1. AlAs5B4InSb in Cm: DFT-r2SCAN (remark: doubtful) D(E) averaged from about 0.4 eV below to about 0.4 eV above EF 0.151 states/eV per atom
2. PtPd4Bi, (010) film, about 8 Å thick (on the ordered crystal's own axes), with Zn for the outermost Pd: HSE12 D(E) averaged from about 0.2 eV below to about 0.2 eV above EF 0.317 states/eV per atom
3. Hf4CuZn in P4/mcc, (101) surface, 7.9 Å film: BEEF-vdW (remark: doubtful: it includes the strain energy of another functional's geometry) surface energy σ 1.80 J/m^2
4. Hf4MoPd3 intermetallic in P4/mmm: r2SCAN+SOC (remark: doubtful: it includes the strain energy of another functional's geometry) E_f -0.51 eV/atom
5. (101)-oriented O2Sb3Sr6 surface in I4/mmm, film thickness 9.7 Å: AM05 D(E) averaged from about 0.2 eV below to about 0.2 eV above EF 0.750 states/eV per atom
6. CoAg2Cu3 intermetallic in P-3m1, (10-10)-oriented surface, film thickness 9.2 Å: DFT-PBEsol magnetic moment 0.28 μB per atom
7. Ag2CuIn4 intermetallic in C2/m, (001)-oriented surface, film thickness 10.5 Å: HSE03 workfunction 3.96 eV
8. Mg3Ag2Ga4Al2 intermetallic in P-3m1, (0001)-oriented surface, film thickness 12.2 Å: DFT-PBEsol workfunction 4.16 eV
9. HfRhPdSn intermetallic in F-43m, (110)-oriented surface, film thickness 9.2 Å: DFT-HSE06 D(E) averaged from about 0.2 eV below to about 0.2 eV above EF 0.467 states/eV per atom
10. francium chromium selenide (FrCrSe2) in R3m: DFT-HSE06 harmonic average of the effective mass of holes over crystal directions 0.505 m0, largest on-site spin moment 3.255 μ_B
11. molybdenum cobalt nickel silicide (Mo2CoNiSi2) in R3m, (11-20)-oriented surface, film thickness 3.9 Å: r2SCAN+rVV10 D(E) averaged from about 0.2 eV below to about 0.2 eV above EF 0.787 states/eV per atom
12. copper fluoride (CuF3) in P6322, neutral V_Cu, supercell size: 24 atoms: r2SCAN+D3(BJ)-ATM theoretical largest spacing between adjacent energy levels near the Fermi level 0.590 eV, theoretical gap between the highest occupied and lowest unoccupied levels 0.590 eV
13. Ta5VC3 in P3m1: DFT-r2SCAN unit-cell parameter a 3.082 angstrom, length of lattice vector c 14.60 angstrom
14. AgS3ScSeTi in C2/m: DFT-PBEsol theoretical band gap 0.00 eV
15. GeSeTe in Pmm2, atomically thin sheet, layer count 5: rVV10 cleavage energy Ecl 0.49 J/m^2
16. cadmium tin chloride (CdSnCl6) in R-3: MACE-MPA-0 (machine-learned potential) lowest ω_opt(Γ) (< 0 if imaginary) 56.14 cm-1